Compound	Space group	Case	Theory	Remark	Result
KIn2TiCl6	R3	-3% uniaxial strain along [1-100]	HSE06	-	largest spin moment on one atom 0.887 μB
CdTeSe2	No. 12	-	vdW-DF3-opt2	doubtful	mean Fermi velocity 4.118 10⁵ m/s
TiPt7	P-6m2	-	r2SCAN	-	density 19.23 g/cm³; mean distance to the nearest neighbour 2.756 Å; lattice constant a 5.530 Å; lattice constant c 4.608 Å; mean distance from the Pt site to its 12 nearest neighbours 2.784 Å
HfTiFe3P2	No. 160	-	LDA	-	hole mass (harmonic mean over directions) 0.526 m_e
In5AlAs2P4	P1	-	AK13	-	calculated smallest direct gap 1.774 eV
C9H3Cl2NO2S	No. 15	P = 3 GPa	r²SCAN+D3(BJ)	-	mean electron mass 2.98 electron masses
CuAuSn8	No. 21	(010) biaxial strain, ε = +1.6%	optB86b-vdW	-	calculated band gap 0.00 eV
InH3	R-3c	at 10 GPa	r2SCAN	-	lattice constant a 4.477 Å; lattice constant c 12.66 Å; density 5.342 g/cm³; mean distance to the nearest neighbour 1.884 Å; mean distance from the In site to its 6 nearest neighbours 1.884 Å
C3H6N8	No. 2	P = 0.5 GPa	r²SCAN+D3(BJ)	doubtful	mean electron mass 4.05 electron masses
LaGeTeO6	P312	-	WC	doubtful: it includes the strain energy of another functional's geometry	energy of formation -1.96 eV per atom
Sb2AsS2	No. 12	(100) biaxial strain, ε = +1.5%	HSE06+D3	-	longest distance from As to its first shell of neighbours 2.692 Å; strain normal to the (100) plane -0.920 %
NbGaF3	Pm-3m	-	PET-MAD-S 1.6 (machine-learned potential)	-	elastic constant C11 142.7 GPa; elastic constant C12 33.94 GPa; elastic constant C44 -28.35 GPa
C6Cl4O2	P21/c	+3% biaxial strain in the (001) plane	CHGNet 0.3.0+D3(BJ) (machine-learned potential)	doubtful: it relaxed to a cell whose proportions differ from the given one's by over 8%	mean in-plane stress, positive in tension 0.236 GPa
Ni5Al3	No. 156	FM ordering	r2SCAN	doubtful: it includes the strain energy of another functional's geometry	energy of formation -0.12 eV per atom
Ca8Mg6AlCd	No. 65	-	r2SCAN	-	density of states within about 0.4 eV of the Fermi level 0.685 states/eV per atom
Ba2FeTaO6	No. 123	(001) biaxial strain, ε = -0.8%	LDA	not the ground state	net moment 0.39 μB per atom
RhCu2	No. 63	-	r2SCAN	-	bulk modulus 191 GPa
Be2CdTe3	No. 139	-	SevenNet-0 (machine-learned potential)	-	volume 22.5 Å³ per atom
HfPt7	I4/mmm	-	r2SCAN	-	density 20.37 g/cm³; mean distance to the nearest neighbour 2.787 Å; lattice constant a 3.970 Å; lattice constant c 15.97 Å; mean distance from the Hf site to its 12 nearest neighbours 2.798 Å
HgLi2AcBi2	No. 164	-	TASK	-	density of states within about 0.2 eV of the Fermi level 0.378 states/eV per atom
Ti5MoCo4	No. 123	(001) biaxial strain, ε = +2.25%	PBEsol	-	calculated band gap 0.00 eV
As2Se5	No. 12	in the unit cell of As2Te5	rev-vdW-DF2	-	density of states within about 0.2 eV of the Fermi level 0.351 states/eV per atom
CaTlO6I	P312	on the lattice of BaTlO6I	HSE06	-	calculated smallest direct gap 3.001 eV; elastic constant C11 62.18 GPa; elastic constant C12 131.7 GPa; elastic constant C13 -1.15 GPa; elastic constant C33 48.64 GPa; elastic constant C44 1.88 GPa
Mg2RuFeO6	No. 146	R3 atomic arrangement with 77% mixed pairs	HSE06	doubtful	calculated band gap 1.93 eV